Computed values

LAK on r²SCAN geometries run on amorphous InGaZnO4 of low density (5.24 g/cm³), O atom (bonded to 1 In, 1 Ga and 1 Zn; to 2 In, 1 Ga and 1 Zn without the defect; 2.83 Å from the defect) at an O vacancy (charge +2; the missing O was bonded to 1 In, 2 Ga and 1 Zn; nearest metals Ga at 1.9 Å, Ga at 2.0 Å, Zn at 2.1 Å, In at 2.5 Å and Zn at 3.7 Å) (remark: such values missed their lab check; a learned potential made the glass; includes a lasting rearrangement of the glass) finished: quadrupole coupling C_Q of ¹⁷O = 4.40 MHz
r2SCAN run on a-InGaZnO (In:Ga:Zn = 3:2:1), O atom (bonded to 1 In and 2 Ga; 3.49 Å from the defect) at interstitial H (charge +1; as a hydroxyl; nearest metals Zn at 2.4 Å, Ga at 2.5 Å, In at 2.6 Å, In at 2.9 Å and Ga at 3.0 Å) (remark: such values missed their lab check; a learned potential made the glass) finished: quadrupole coupling C_Q of ¹⁷O = 4.56 MHz, field-gradient asymmetry η = 0.15
HSE06 on r²SCAN geometries run on amorphous In-Ga-Zn oxide (In:Ga:Zn = 3:1:2), O atom (bonded to 3 In and 1 Zn; 3.33 Å from the defect) at an O vacancy holding one H (charge +1; as H on metal; the missing O was bonded to 3 In and 1 Zn; nearest metals Zn at 1.8 Å, In at 2.1 Å, In at 2.5 Å, In at 2.6 Å and Zn at 3.6 Å) (remark: such values missed their lab check; a learned potential made the glass; the sign means little, as η is near 1) finished: quadrupole coupling C_Q of ¹⁷O = 1.61 MHz
LAK on r²SCAN geometries run on Ga-Zn-O in the amorphous phase (Ga:Zn at. ratio 2:1), O atom (bonded to 2 Ga and 1 Zn; 3.98 Å from the defect) at interstitial H (charge -1; as H on metal; nearest metals Zn at 1.6 Å, Zn at 1.7 Å, Zn at 2.4 Å, Zn at 2.8 Å and Ga at 3.5 Å) (remark: such values missed their lab check; a learned potential made the glass; usually not the lowest form at this charge; includes a lasting rearrangement of the glass) finished: quadrupole coupling C_Q of ¹⁷O = -4.33 MHz
HSE06 on r²SCAN geometries run on amorphous In-Ga-Zn oxide (In:Ga:Zn = 2:2:1), O atom (bonded to 1 In, 1 Ga and 1 Zn; 3.36 Å from the defect) at interstitial H (charge +1; as a hydroxyl; nearest metals Ga at 2.3 Å, Ga at 2.5 Å, Ga at 2.6 Å, In at 2.7 Å and In at 3.5 Å) (remark: such values missed their lab check; a learned potential made the glass; includes a lasting rearrangement of the glass) finished: quadrupole coupling C_Q of ¹⁷O = 6.00 MHz
HSE06 on r²SCAN geometries run on amorphous In-Ga oxide (In:Ga = 1:5), O atom (bonded to 3 Ga; 3.98 Å from the defect) at interstitial H (charge -1; as H on metal; nearest metals Ga at 1.5 Å, Ga at 2.5 Å, In at 2.5 Å, Ga at 3.0 Å and Ga at 3.2 Å) (remark: such values missed their lab check; a learned potential made the glass; usually not the lowest form at this charge; includes a lasting rearrangement of the glass) finished: quadrupole coupling C_Q of ¹⁷O = 6.67 MHz
HSE06 on r²SCAN geometries run on a-InGaZnO (In:Ga:Zn = 1:3:2), O atom (bonded to 1 In and 2 Ga; 2.12 Å from the defect) at interstitial H (charge +1; as a hydroxyl; nearest metals Zn at 2.4 Å, In at 2.5 Å, In at 2.8 Å, Ga at 2.9 Å and Zn at 2.9 Å) (remark: such values missed their lab check; a learned potential made the glass) finished: quadrupole coupling C_Q of ¹⁷O = 4.56 MHz
r2SCAN run on a-InGaZnO (In:Ga:Zn = 2:1:1), O atom (bonded to 3 In and 1 Ga; 2.90 Å from the defect) at interstitial H (charge +1; as a hydroxyl; nearest metals Zn at 2.3 Å, In at 2.6 Å, In at 2.7 Å, In at 2.9 Å and In at 2.9 Å) (remark: such values missed their lab check; a learned potential made the glass) finished: quadrupole coupling C_Q of ¹⁷O = -2.03 MHz, field-gradient asymmetry η = 0.48
r2SCAN run on a-InGaZnO (In:Ga:Zn = 4:2:3), O atom (bonded to 2 In and 2 Ga; to 2 In, 2 Ga and 1 Zn without the defect; 3.65 Å from the defect) at interstitial H (charge +1; as a hydroxyl; nearest metals Zn at 2.4 Å, Zn at 2.5 Å, Ga at 2.6 Å, In at 2.7 Å and In at 2.8 Å) (remark: such values missed their lab check; a learned potential made the glass) finished: quadrupole coupling C_Q of ¹⁷O = -2.43 MHz, field-gradient asymmetry η = 0.42
LAK on r²SCAN geometries run on amorphous In-Zn oxide (In:Zn = 1:1), O atom (bonded to 1 In and 3 Zn; 2.90 Å from the defect) at an O vacancy holding one H (charge +1; as H on metal; the missing O was bonded to 1 In and 3 Zn; nearest metals Zn at 1.9 Å, In at 1.9 Å, Zn at 2.1 Å, Zn at 2.6 Å and Zn at 3.3 Å) (remark: such values missed their lab check; a learned potential made the glass; the sign means little, as η is near 1) finished: quadrupole coupling C_Q of ¹⁷O = -2.09 MHz